Calculated properties

SrLa₃Fe₄O₁₂ in Pm, no. 6 by r2SCAN+U -> computed band gap 0.0 eV
ScTi2In4 in I4/mmm by r2SCAN meta-GGA -> computed band gap 0.0 eV